r²SCAN predicts that an O atom (bonded to 3 In and 1 Zn; 3.69 Å from the defect) at interstitial H (charge -1; as a hydroxyl; nearest metals In at 2.6 Å, In at 2.7 Å, In at 2.9 Å, Ga at 3.1 Å and In at 3.3 Å) in a-InGaZnO₄ (low density, 5.53 g/cc) (remark: such values missed their lab check; a learned potential made the glass; metals trap two of the electrons, and in HSE06 such forms are almost never as stable as charge +1) has a C_Q(¹⁷O) of 2.04 MHz and an EFG tensor asymmetry of 0.61.